DFT results

According to HISS, V_O + Cl near the interface of a-Al2O3 on a-InGaZnO4 (1.2 Å into the amorphous Al2O3 from interface 1) (remark: one site in one model; includes a wider rearrangement of the stack; a lower structure may be missing; not checked against measurements) has a detachment energy of chlorine as a free atom when the Fermi level lies at the valence band edge of amorphous InGaZnO4 of -0.69 eV, an energy released on binding a free Cl atom, with the Fermi level at mid-gap of amorphous InGaZnO4 of 1.09 eV and a Cl binding energy with E_F at the conduction band edge of a-InGaZnO4 (free-atom reference, positive = bound) of 2.86 eV.
According to HSE06, an O vacancy with added Cl near the interface of amorphous SiO2 on amorphous InGaZnO4 (model 2) (6.6 Å into the amorphous InGaZnO4 from interface 1) (remark: one site in one model; a nearby site is lower; a lower state of another sort isn't counted; a lower structure may be missing; not checked against measurements) has a detachment energy of chlorine as a free atom when the Fermi level lies at the valence band edge of amorphous InGaZnO4 of 1.67 eV and an energy released on binding a free Cl atom, with the Fermi level at mid-gap of amorphous InGaZnO4 of 2.98 eV.
At the r2SCAN level, V_O + Cl near the interface of a-HfO2 on a-In2O3 (0.6 Å into the amorphous In2O3 from interface 1) (remark: one site in one model; a lower structure may be missing; not checked against measurements) shows a detachment energy of chlorine as a free atom when the Fermi level lies at the valence band edge of amorphous In2O3 of 1.53 eV, an energy released on binding a free Cl atom, with the Fermi level at mid-gap of amorphous In2O3 of 2.09 eV and a Cl binding energy with E_F at the conduction band edge of a-In2O3 (free-atom reference, positive = bound) of 2.65 eV.